DFT results

Sn4S2TeSe (Pm, no. 6); rVV10; E_form -0.47 eV/atom
TiIrCo2 (P4/mmm, no. 123); r²SCAN; unit-cell edge length a 3.662 Å; c 3.664 Å; volumetric mass density 12.10 g/cm^3; mean nearest-neighbour (NN) spacing 2.589 Å; shortest Co–X distance (X in the first shell) 2.589 Å; longest Co–neighbour distance in the first coordination sphere 2.590 Å
IrCo (R-3m, no. 166); PBE (remark: not the ground state); average volume per atom 12.9 Å^3/atom
YScGa2N4 (Cm, no. 8), under 6 GPa; PBE; calculated E_gap 1.41 eV